Simulation summary

Formula; Symmetry; System; Functional; Remark; Result
Bi2Sr2O2Te3; C2/m, #12; holes; r2SCAN + SOC; The undoped crystal's own electrons and holes change the coefficient by 10 μV/K or more up to 10¹⁹ per cm³ at 900 K, and the second set's often at heavier doping and lower temperature too. Those values hang on the gap, and on giving electrons and holes the same relaxation time. r2SCAN usually makes a gap too narrow. HSE06 gives these bands a gap of 0.84 eV; maximum PF/τ at 300 K with a Seebeck coefficient of at least 100 μV/K in magnitude 9.2 ×10¹⁰ W/(m K² s)
Tl2Ti4O9; C2/m; -; DFT-r2SCAN; "has imaginary modes; without LO-TO splitting"; highest optical phonon frequency at Γ 904 cm-1
YNaP2O7; P21, #4; temp. 300 K; DFT-r2SCAN; -; "frequency ω at which the normalized cumulative κL reaches 50% 62 cm-1; frequency ω at which the normalized cumulative κL reaches 90% 361 cm-1"
Co3Ru; P-6m2; -; DFT-r2SCAN; -; "elastic compliance sum S11 + S12 at 0 K 2.11 1/TPa; S13 at 0 K -0.73 1/TPa; S33 at 0 K 2.97 1/TPa"